DFT results

crystal, space group, system, method, remark, result, experimental value
Fe₂CoNi, P4/mmm, +1% biaxial strain in the (001) plane, DFT-PBEsol, -, average volume per atom 11.0 Å3/atom, -
zinc-blende indium monobismuthide, -, -, DFT-r2SCAN, -, computed energy band gap 0.00 eV, -
Sc2YGaN4, Pmmm, -, WC, -, hole effective mass (harmonic mean over directions) 0.355 m0, -
GeTiO₄, Cmmm, on the lattice of GeSiO4, DFT-PBEsol, without LO-TO splitting, top zone-centre optical mode 988 cm-1, -
FeCo, P-6m2, on the lattice of FePd, rVV10, -, average DOS within approximately ±0.2 eV of the Fermi level 1.993 states/eV per atom; average electron speed at the Fermi level 1.732 10⁵ m/s; spin polarization P close to the Fermi level -83.49 %; maximum atom-resolved spin moment 2.752 μ_B, unstrained FeCo (Pm-3m): ordered moment = 2.9 μB (for Fe)
AuSn8Sb, C222, -1.6% biaxial strain in the (001) plane, DFT-PBE, "doubtful: the k-mesh, or the interpolation on it, may be too coarse", average DOS within approximately ±0.2 eV of the Fermi level 0.533 states/eV per atom, -
ordered Sn₀.₂₅Si₀.₂₅Ge₀.₅, P4̄m2, -, DFT-PBE, -, C44 46.89 GPa; Poisson's ratio (Voigt–Reuss–Hill average) 0.226; Vickers hardness (empirical model) 5.781 GPa; v_L (polycrystal) 4.785 km/s; v_t (polycrystal) 2.846 km/s; Debye temperature from elastic constants 318.1 K, -
MgAu₂SnS₄, I4̄, -, PET-OMAD-S (machine-learned potential), -, average volume per atom 23.0 Å3/atom, -
InAl₂Bi₃, P3m1, -, DFT (LDA), -, average DOS within approximately ±0.2 eV of the Fermi level 0.505 states/eV per atom, -
Pb₃ZrTi₂O₉, Pmm2, +1% biaxial strain in the (001) plane, PET-MAD-S 1.6 (machine-learned potential), -, average volume per atom 13.6 Å3/atom, -
TaTiN₂, Imm2, -, PW91, -, average DOS within approximately ±0.2 eV of the Fermi level 0.681 states/eV per atom; average electron speed at the Fermi level 2.474 10⁵ m/s, -
Hf3Zr, Pmm2, +1.2% biaxial strain in the (010) plane, DFT-PBEsol, -, average volume per atom 22.2 Å3/atom, -